Computed values

When Gd<sub>2</sub>Ag in No. 139 is calculated with r²SCAN, the imaginary part of the interband dielectric function at 3 eV is 9.2 and the imaginary part of the interband dielectric function at 5 eV is 4.7. When ThPt in Cmcm is calculated with r²SCAN, the imaginary part of the interband dielectric function at 3 eV is 10 and the imaginary part of the interband dielectric function at 5 eV is 10. We ran r²SCAN on V3Mo2Pd in P4/mmm and found that its imaginary part of the interband dielectric function at 0.5 eV is 95, its imaginary part of the interband dielectric function at 0.75 eV is 77, its imaginary part of the interband dielectric function at 1 eV is 76, its imaginary part of the interband dielectric function at 1.25 eV is 67, its imaginary part of the interband dielectric function at 1.5 eV is 56 and its imaginary part of the interband dielectric function at 2 eV is 29. We ran r²SCAN on La2PdAl in P4/mmm and found that its imaginary part of the interband dielectric function at 3 eV is 11 and its imaginary part of the interband dielectric function at 5 eV is 9.0. We ran r²SCAN on CePrN<sub>2</sub> in No. 166 and found that its imaginary part of the interband dielectric function at 0.5 eV is 42, its imaginary part of the interband dielectric function at 0.75 eV is 9.9, its imaginary part of the interband dielectric function at 1 eV is 4.6, its imaginary part of the interband dielectric function at 1.25 eV is 4.7, its imaginary part of the interband dielectric function at 1.5 eV is 4.9 and its imaginary part of the interband dielectric function at 2 eV is 8.4. When V<sub>3</sub>Ir<sub>4</sub>Al<sub>8</sub> in No. 221 is calculated with r²SCAN, the imaginary part of the interband dielectric function at 0.5 eV is 66, the imaginary part of the interband dielectric function at 0.75 eV is 26, the imaginary part of the interband dielectric function at 1 eV is 19, the imaginary part of the interband dielectric function at 1.25 eV is 24, the imaginary part of the interband dielectric function at 1.5 eV is 22 and the imaginary part of the interband dielectric function at 2 eV is 12. We ran r²SCAN on TlTi<sub>5</sub>Se<sub>8</sub> in No. 12 and found that its imaginary part of the interband dielectric function at 0.5 eV is 32, its imaginary part of the interband dielectric function at 0.75 eV is 16, its imaginary part of the interband dielectric function at 1 eV is 12, its imaginary part of the interband dielectric function at 1.25 eV is 7.6, its imaginary part of the interband dielectric function at 1.5 eV is 6.5 and its imaginary part of the interband dielectric function at 2 eV is 7.7. When CaYIrAg in No. 99 is calculated with r²SCAN, the imaginary part of the interband dielectric function at 0.5 eV is 67, the imaginary part of the interband dielectric function at 0.75 eV is 40, the imaginary part of the interband dielectric function at 1 eV is 23, the imaginary part of the interband dielectric function at 1.25 eV is 16, the imaginary part of the interband dielectric function at 1.5 eV is 17 and the imaginary part of the interband dielectric function at 2 eV is 10.